DFT results

According to r2SCAN, AlF3 (Cmmm, no. 65) has a density of states effective mass for electrons of 0.59 m_0, an electron effective density of states (Nc) at room temperature of 1.1e+19 per cm³, a gap to the next-higher conduction band of 4.51 eV, a valence-band hole effective mass of 3.9 m_0, a m*_DOS,h of 5.5 m_0 and a hole effective density of states (Nv) at room temperature of 3.2e+20 per cm³. At the r²SCAN+rVV10 level, BaMn2Se3 (Cmcm, no. 63) shows a density of states effective mass for electrons of 0.81 m_0, an electron effective density of states (Nc) at room temperature of 1.8e+19 per cm³, a spacing of the two lowest conduction bands in the spin channel of the CBM of 0.31 eV, a valence-band hole effective mass of 0.92 m_0, a m*_DOS,h of 4.0 m_0 and a hole effective density of states (Nv) at room temperature of 2e+20 per cm³. At the r²SCAN+rVV10 level, Na3GaSe3 (P21/c) shows a density of states effective mass for electrons of 0.25 m_0, an electron effective density of states (Nc) at room temperature of 3.2e+18 per cm³, a gap to the next-higher conduction band of 0.61 eV, a valence-band hole effective mass of 2.5 m_0, a m*_DOS,h of 3.7 m_0 and a hole effective density of states (Nv) at room temperature of 1.8e+20 per cm³. At the r²SCAN+rVV10 level, C12H16FeN2O8 (C2/m, no. 12) shows a density of states effective mass for electrons of 2.5 m_0, an electron effective density of states (Nc) at room temperature of 9.7e+19 per cm³, a spacing of the two lowest conduction bands in the spin channel of the CBM of 0.00 eV, a m*_DOS,h of 17 m_0, a hole effective density of states (Nv) at room temperature of 1.7e+21 per cm³ and a VB1–VB2 splitting in the spin channel of the VBM of 1.23 eV. At the r²SCAN+rVV10 level, CmBr2F (R3m, no. 160) shows a density of states effective mass for electrons of 34 m_0, an electron effective density of states (Nc) at room temperature of 4.9e+21 per cm³, a spacing of the two lowest conduction bands in the spin channel of the CBM of 0.02 eV, a separation between Ec↑ and Ec↓ of 0.51 eV, a valence-band hole effective mass of 1.1 m_0 and a m*_DOS,h of 0.93 m_0. According to r²SCAN+U, Ce4Mn4O11 (Pm, no. 6) has a density of states effective mass for electrons of 1.3 m_0, an electron effective density of states (Nc) at room temperature of 3.9e+19 per cm³, a spacing of the two lowest conduction bands in the spin channel of the CBM of 0.34 eV, a separation between Ec↑ and Ec↓ of 0.05 eV, a m*_DOS,h of 22 m_0 and a hole effective density of states (Nv) at room temperature of 2.5e+21 per cm³. According to r²SCAN+U, RaU(PO4)2 (C2/c) has a density of states effective mass for electrons of 20 m_0, an electron effective density of states (Nc) at room temperature of 2.3e+21 per cm³, a spacing of the two lowest conduction bands in the spin channel of the CBM of 0.00 eV, a separation between Ec↑ and Ec↓ of 1.03 eV, a valence-band hole effective mass of 21 m_0 and a m*_DOS,h of 9.0 m_0. At the r²SCAN+U level, NaTl2CrF6 (Fm-3m, no. 225) shows a density of states effective mass for electrons of 1.1 m_0, an electron effective density of states (Nc) at room temperature of 2.7e+19 per cm³, a spacing of the two lowest conduction bands in the spin channel of the CBM of 0.58 eV, a separation between Ec↑ and Ec↓ of 0.47 eV, a valence-band hole effective mass of 5.1 m_0 and a m*_DOS,h of 6.5 m_0. At the r2SCAN level, Na6Cu9(PO4)8 (P-1, no. 2) shows a density of states effective mass for electrons of 11 m_0, an electron effective density of states (Nc) at room temperature of 9.6e+20 per cm³, a spacing of the two lowest conduction bands in the spin channel of the CBM of 0.08 eV, a separation between Ec↑ and Ec↓ of 0.07 eV, a valence-band hole effective mass of 4.1 m_0 and a m*_DOS,h of 2.4 m_0. According to r2SCAN, PbFCl-type TbOCl has a density of states effective mass for electrons of 0.52 m_0, an electron effective density of states (Nc) at room temperature of 9.4e+18 per cm³, a gap to the next-higher conduction band of 0.23 eV, a valence-band hole effective mass of 1.7 m_0, a m*_DOS,h of 5.0 m_0 and a hole effective density of states (Nv) at room temperature of 2.8e+20 per cm³. According to r²SCAN+rVV10, SrAs3 (C2/m) has a density of states effective mass for electrons of 0.60 m_0, an electron effective density of states (Nc) at room temperature of 1.2e+19 per cm³, a gap to the next-higher conduction band of 0.37 eV, a valence-band hole effective mass of 0.47 m_0, a m*_DOS,h of 1.2 m_0 and a hole effective density of states (Nv) at room temperature of 3.5e+19 per cm³. At the r2SCAN level, vuagnatite (CaAlSiO4(OH)) shows a density of states effective mass for electrons of 0.43 m_0, an electron effective density of states (Nc) at room temperature of 7.2e+18 per cm³, a gap to the next-higher conduction band of 1.41 eV, a valence-band hole effective mass of 4.7 m_0, a m*_DOS,h of 6.8 m_0 and a hole effective density of states (Nv) at room temperature of 4.4e+20 per cm³. According to r²SCAN+rVV10, CuH3IO6·H2O (P212121) has a density of states effective mass for electrons of 10 m_0, an electron effective density of states (Nc) at room temperature of 8.1e+20 per cm³, a spacing of the two lowest conduction bands in the spin channel of the CBM of 0.00 eV, a valence-band hole effective mass of 36 m_0, a m*_DOS,h of 17 m_0 and a hole effective density of states (Nv) at room temperature of 1.8e+21 per cm³. At the r²SCAN+U level, V3O4F2 (Pc, no. 7) shows a density of states effective mass for electrons of 3.7 m_0, an electron effective density of states (Nc) at room temperature of 1.8e+20 per cm³, a spacing of the two lowest conduction bands in the spin channel of the CBM of 0.06 eV, a separation between Ec↑ and Ec↓ of 1.36 eV, a valence-band hole effective mass of 7.8 m_0 and a m*_DOS,h of 5.4 m_0. At the r²SCAN+rVV10 level, BaSc2Se4 (Cmcm) shows a density of states effective mass for electrons of 0.60 m_0, an electron effective density of states (Nc) at room temperature of 1.2e+19 per cm³, a gap to the next-higher conduction band of 0.18 eV, a valence-band hole effective mass of 0.79 m_0, a m*_DOS,h of 0.96 m_0 and a hole effective density of states (Nv) at room temperature of 2.3e+19 per cm³. According to r²SCAN+U+rVV10, CsUVBr6 (P312, no. 149) has a density of states effective mass for electrons of 8.2 m_0, an electron effective density of states (Nc) at room temperature of 5.9e+20 per cm³, a spacing of the two lowest conduction bands in the spin channel of the CBM of 0.07 eV, a separation between Ec↑ and Ec↓ of 0.67 eV, a m*_DOS,h of 33 m_0 and a hole effective density of states (Nv) at room temperature of 4.8e+21 per cm³. At the r2SCAN level, BaLa2O4 (Fd-3m, no. 227) shows a density of states effective mass for electrons of 0.53 m_0, an electron effective density of states (Nc) at room temperature of 9.8e+18 per cm³, a gap to the next-higher conduction band of 0.22 eV, a valence-band hole effective mass of 1.8 m_0, a m*_DOS,h of 4.0 m_0 and a hole effective density of states (Nv) at room temperature of 2e+20 per cm³. According to r²SCAN+rVV10, BaEuI4 (C2/c, no. 15) has a density of states effective mass for electrons of 1.9 m_0, an electron effective density of states (Nc) at room temperature of 6.7e+19 per cm³, a spacing of the two lowest conduction bands in the spin channel of the CBM of 0.06 eV, a separation between Ec↑ and Ec↓ of 0.36 eV, a m*_DOS,h of 27 m_0 and a hole effective density of states (Nv) at room temperature of 3.5e+21 per cm³. At the r²SCAN+rVV10 level, BaLa2PtTe5 (P4/mbm, no. 127) shows a density of states effective mass for electrons of 0.42 m_0, an electron effective density of states (Nc) at room temperature of 6.7e+18 per cm³, a gap to the next-higher conduction band of 0.54 eV, a valence-band hole effective mass of 1.4 m_0, a m*_DOS,h of 2.4 m_0 and a hole effective density of states (Nv) at room temperature of 9.5e+19 per cm³. According to r²SCAN+rVV10, ZrTe6Cl6 (Pbcm, no. 57) has a density of states effective mass for electrons of 5.1 m_0, an electron effective density of states (Nc) at room temperature of 2.9e+20 per cm³, a gap to the next-higher conduction band of 0.00 eV, a valence-band hole effective mass of 2.2 m_0, a m*_DOS,h of 4.2 m_0 and a hole effective density of states (Nv) at room temperature of 2.2e+20 per cm³. According to r²SCAN+rVV10, Rb2MnSnS4 (I-4, no. 82) has a density of states effective mass for electrons of 2.5 m_0, an electron effective density of states (Nc) at room temperature of 9.9e+19 per cm³, a spacing of the two lowest conduction bands in the spin channel of the CBM of 0.16 eV, a valence-band hole effective mass of 13 m_0, a m*_DOS,h of 10 m_0 and a hole effective density of states (Nv) at room temperature of 8.1e+20 per cm³. According to r2SCAN, LiPdF3 (Immm, no. 71) has a density of states effective mass for electrons of 2.5 m_0, an electron effective density of states (Nc) at room temperature of 9.8e+19 per cm³, a gap to the next-higher conduction band of 0.53 eV, a valence-band hole effective mass of 1.1 m_0, a m*_DOS,h of 5.7 m_0 and a hole effective density of states (Nv) at room temperature of 3.4e+20 per cm³. According to r2SCAN, Er2Au5F21 (P-1, no. 2) has a density of states effective mass for electrons of 13 m_0, an electron effective density of states (Nc) at room temperature of 1.2e+21 per cm³, a gap to the next-higher conduction band of 0.12 eV, a valence-band hole effective mass of 31 m_0, a m*_DOS,h of 17 m_0 and a hole effective density of states (Nv) at room temperature of 1.7e+21 per cm³. At the r²SCAN+U level, Mn(VO)2(PO4)2 (P21/c, no. 14) shows a density of states effective mass for electrons of 11 m_0, an electron effective density of states (Nc) at room temperature of 8.9e+20 per cm³, a spacing of the two lowest conduction bands in the spin channel of the CBM of 0.00 eV, a valence-band hole effective mass of 24 m_0, a m*_DOS,h of 17 m_0 and a hole effective density of states (Nv) at room temperature of 1.7e+21 per cm³.